Simulation summary

The (11-20) surface plane of trigonal InGeGaTe3 in P3m1 (thickness t = 4.2 Å) was studied in GGA-PBEsol, where its mean distance to the nearest neighbour equals 2.758 Å, its distance between the film's outermost nuclei equals 2.683 Å and its shortest distance between two atoms equals 2.671 Å. Within LDA, the (100) surface plane of monoclinic Al7Cu2Ca3 in C2/m (thickness t = 4.5 Å) (remark: doubtful: it includes the strain energy of another functional's geometry) is found to have a surface energy of 1.17 J/m².